Simulation summary

## CdBe3S2Te2 in No. 160
MACE-MPA-0 (machine-learned potential) results
E_f: -0.51 eV/atom

## half-Heusler BiNiLu
DFT (r2SCAN) results
E_f: -0.70 eV/atom

## HfSiC2 in No. 160
DFT (PBE) results
E_f: -0.05 eV/atom

## Pb2KPCl2 in No. 187
PET-MAD-S 1.6 (machine-learned potential) results
E_f: -1.09 eV/atom

## Fe7IrMnNi5 in P4mm
DFT (r2SCAN) results
remark: doubtful: it includes the strain energy of another functional's geometry
E_f: 0.01 eV/atom

## MoW2S9 in No. 65
WC results
E_f: -0.20 eV/atom

## AlB3N3As in No. 25
MACE-MPA-0 (machine-learned potential) results
remark: doubtful: it includes the strain energy of another functional's geometry
E_f: -0.25 eV/atom

## Cu9LaMg2 in No. 194
revPBE results
remark: doubtful: it includes the strain energy of another functional's geometry
E_f: -0.10 eV/atom